Computed values

formula	space group	system	method	remark	surface energy [J/m2]
Sb2SeBr4(102) surface	P1	-	r²SCAN+rVV10	-	0.2
CuCs2SbO4(10-1) surface	P21/m	-	DFT (r2SCAN)	-	0.2
Nb4TaCu15S20(101) surface	P-42m	-	DFT (r2SCAN)	may be polar	0.7
Mg9MnO10	Cmmm	(110) surface	r²SCAN+U	-	1.3